First-principles data

[SevenNet-l3i5 (machine-learned potential)] Na2PbMnP2O8 (P-3m1) (remark: without LO-TO splitting): highest zone-center phonon frequency = 1070 cm-1
[PET-OMat-S (machine-learned potential)] W4Pd5Pt3 (C2, monoclinic) (remark: without LO-TO splitting): highest zone-center phonon frequency = 213 cm-1
[DFT (r2SCAN)] SnMgSSe, isolated sheet, +0.75% biaxial strain in its plane (remark: without LO-TO splitting): highest zone-center phonon frequency = 433 cm-1
[hybrid DFT (HSE06)] Ti2TaNbCu2Al10 (I4/mmm) (remark: without LO-TO splitting): highest zone-center phonon frequency = 393 cm-1
[hybrid DFT (HSE06)] WCoNiCu (Pmmm, orthorhombic) (remark: without LO-TO splitting): highest zone-center phonon frequency = 268 cm-1
[DFT (PBEsol)] BaCuAsF (P4/nmm, tetragonal) (remark: without LO-TO splitting): highest zone-center phonon frequency = 256 cm-1
[DFT (PBEsol)] B2 ScAg (remark: without LO-TO splitting): highest zone-center phonon frequency = 168 cm-1
[hybrid DFT (HSE06)] Ca2ScAg4Ge3 (P-4m2) (remark: without LO-TO splitting): highest zone-center phonon frequency = 215 cm-1
[EAM (force field)] Co2Pt2Ni (Imm2) (remark: without LO-TO splitting): highest zone-center phonon frequency = 270 cm-1
[PET-OMAD-S (machine-learned potential)] InAl3N2Sb2 (Cmm2, orthorhombic) (remark: without LO-TO splitting): highest zone-center phonon frequency = 701 cm-1
[DFT (PBEsol)] Ba2CoKN (P4/mmm, tetragonal) (remark: without LO-TO splitting): highest zone-center phonon frequency = 635 cm-1
[SevenNet-0 (machine-learned potential)] CoRu7 (Fm-3m, cubic) (remark: without LO-TO splitting): highest zone-center phonon frequency = 228 cm-1
[MACE-MPA-0 (machine-learned potential)] MoSnPtTe6 (Cm, monoclinic) (remark: without LO-TO splitting): highest zone-center phonon frequency = 154 cm-1
[hybrid DFT (HSE06)] TiAl7 (Fm-3m) (remark: without LO-TO splitting): highest zone-center phonon frequency = 348 cm-1
[DFT (PBEsol)] Rb4Mg2SnSi (Amm2, orthorhombic) (remark: without LO-TO splitting): highest zone-center phonon frequency = 350 cm-1
[DFT (r2SCAN)] CoPdNi4 (C2/m, monoclinic) (remark: without LO-TO splitting): highest zone-center phonon frequency = 282 cm-1
[SevenNet-l3i5 (machine-learned potential)] Ba6SnSiO2 (P4/mmm, tetragonal) (remark: without LO-TO splitting): highest zone-center phonon frequency = 233 cm-1
[SevenNet-l3i5 (machine-learned potential)] InCuTiCl6 (P312, trigonal) (remark: without LO-TO splitting): highest zone-center phonon frequency = 287 cm-1
[DFT (r2SCAN)] LiBa2AgP2 (P-6m2) (remark: without LO-TO splitting): highest zone-center phonon frequency = 347 cm-1
[PET-OMat-S (machine-learned potential)] Sr2Pt3ZnSb4 (P-4m2, tetragonal) (remark: without LO-TO splitting): highest zone-center phonon frequency = 170 cm-1
[r2SCAN+D3(BJ)] HfNF (R-3m, rhombohedral) (remark: without LO-TO splitting): highest zone-center phonon frequency = 628 cm-1
[MACE-MPA-0 (machine-learned potential)] Pt3Co4Ni (Pm, monoclinic) (remark: without LO-TO splitting): highest zone-center phonon frequency = 241 cm-1
[MACE-MPA-0 (machine-learned potential)] Al2SnGeO7 (Cm) (remark: without LO-TO splitting): highest zone-center phonon frequency = 887 cm-1
[PET-OMat-S (machine-learned potential)] CdZn6Se7 (R3m, rhombohedral) (remark: without LO-TO splitting): highest zone-center phonon frequency = 228 cm-1
[PET-OMat-S (machine-learned potential)] Zr2Ir2Cu (C2/c, monoclinic) (remark: without LO-TO splitting): highest zone-center phonon frequency = 238 cm-1
[DFT (PBEsol)] IrBiTe (Pmn2_1, orthorhombic) (remark: without LO-TO splitting): highest zone-center phonon frequency = 201 cm-1
[MACE-MPA-0 (machine-learned potential)] TiNb6Al (Amm2) (remark: without LO-TO splitting): highest zone-center phonon frequency = 257 cm-1
[hybrid DFT (HSE06)] BeCu3O4 (P-43m, cubic) (remark: without LO-TO splitting): highest zone-center phonon frequency = 737 cm-1
[PET-OMat-S (machine-learned potential)] Ni3PdAu4Bi8 (P-3m1, trigonal) (remark: without LO-TO splitting): highest zone-center phonon frequency = 186 cm-1
[SevenNet-0+D3(BJ) (machine-learned potential)] MgCdH4F8 (F222, orthorhombic) (remark: without LO-TO splitting): highest zone-center phonon frequency = 1697 cm-1
[MACE-MPA-0 (machine-learned potential)] Co7Pd (P-6m2, hexagonal) (remark: without LO-TO splitting): highest zone-center phonon frequency = 251 cm-1
[DFT (PBEsol)] SrPdCoAl5 (Imm2) (remark: without LO-TO splitting): highest zone-center phonon frequency = 442 cm-1